crystal & space group & theory & result \\
\hline
Sc$_5$Al$_2$Sb & #140 & DFT-r2SCAN & electrons per atom (filled shells, Sb 5p) 4.0; band centre from the Fermi level (filled shells, Sb 5p) -3.47 eV \\
ordered MgGa$_{0.5}$Al$_{4.5}$ & #123 & DFT-r2SCAN & electrons per atom (filled shells, Ga 4s) 1.2; band centre from the Fermi level (filled shells, Ga 4s) -5.65 eV; electrons per atom (filled shells, Ga 4p) 2.1; band centre from the Fermi level (filled shells, Ga 4p) -4.52 eV; electrons per atom (filled shells, Al 3p) 2.2; band centre from the Fermi level (filled shells, Al 3p) -4.05 eV \\
Pt5Zn2Ga & Pbam & DFT-r2SCAN & electrons per atom (filled shells, Pt 5d) 9.1; band centre from the Fermi level (filled shells, Pt 5d) -3.19 eV; electrons per atom (filled shells, Zn 3d) 10; band centre from the Fermi level (filled shells, Zn 3d) -7.16 eV; electrons per atom (filled shells, Ga 4s) 1.2; band centre from the Fermi level (filled shells, Ga 4s) -7.70 eV \\
Y$_2$PtGa$_{10}$ & #139 & DFT-r2SCAN & electrons per atom (filled shells, Y 4d) 2.0; band centre from the Fermi level (filled shells, Y 4d) -2.96 eV; electrons per atom (filled shells, Pt 5d) 8.9; band centre from the Fermi level (filled shells, Pt 5d) -4.57 eV; electrons per atom (filled shells, Ga 4s) 1.0; band centre from the Fermi level (filled shells, Ga 4s) -7.26 eV \\